[r2SCAN meta-GGA] CoPd5As (P4/mmm): total magnetic moment per atom = 0.41 μB per atom
[r2SCAN meta-GGA] Ba5Pd2Sb (I4/mcm): total magnetic moment per atom = 0.05 μB per atom
[r2SCAN meta-GGA] V4InSnC2 (P-6m2): total magnetic moment per atom = 0.00 μB per atom
[r2SCAN meta-GGA] Y2RhPt9 (P4/mmm): total magnetic moment per atom = 0.20 μB per atom
[r2SCAN+rVV10] RbCuIrBr6 (C2): total magnetic moment per atom = 0.11 μB per atom
[r2SCAN+U] Y3WO7 (Cmcm): total magnetic moment per atom = 0.09 μB per atom
[r2SCAN meta-GGA] V4AlSn (Cmmm): total magnetic moment per atom = 0.00 μB per atom
[r2SCAN meta-GGA] Zr4NbAu3 (P4/mmm): total magnetic moment per atom = 0.00 μB per atom
[r2SCAN meta-GGA] CeAcPa2O8 (I-4m2): total magnetic moment per atom = 0.08 μB per atom
[r2SCAN+rVV10] BaMn2Sb2 (I4/mmm): total magnetic moment per atom = 0.00 μB per atom
[r2SCAN meta-GGA] Y2Ni9Ga (Cmmm): total magnetic moment per atom = 0.16 μB per atom
[r2SCAN meta-GGA] Ni5Pd7 (C2/m): total magnetic moment per atom = 0.57 μB per atom
[r2SCAN meta-GGA] Ra2CaPuO6 (C2/m): total magnetic moment per atom = 0.00 μB per atom
[r2SCAN+U] AgFe(CO3)2 (R-3): total magnetic moment per atom = 0.00 μB per atom
[r2SCAN meta-GGA] type III KGdP4O12: total magnetic moment per atom = 0.39 μB per atom
[r2SCAN meta-GGA] Pd12PtAu3 (P4/mmm): total magnetic moment per atom = 0.27 μB per atom
[r2SCAN+rVV10] Ba2NiSb2 (Ibam): total magnetic moment per atom = 0.00 μB per atom
[r2SCAN meta-GGA] TiTaMn2Rh2Al2 (P-4m2): total magnetic moment per atom = 0.12 μB per atom
[r2SCAN+U] Fr4CdNi3F12 (R-3m): total magnetic moment per atom = 0.00 μB per atom
[r2SCAN+rVV10] Tl2UGeSe4 (P2/m): total magnetic moment per atom = 0.00 μB per atom
[r2SCAN+U+rVV10] Rb2AgCu2Cl6 (C2/m): total magnetic moment per atom = 0.00 μB per atom
[r2SCAN meta-GGA] CaIrVO6 (C2/c): total magnetic moment per atom = 0.00 μB per atom
[r2SCAN meta-GGA] AcPu2N4 (Fd-3m): total magnetic moment per atom = 1.00 μB per atom
[r2SCAN+U] K3Na3NiF8 (R-3m): total magnetic moment per atom = 0.13 μB per atom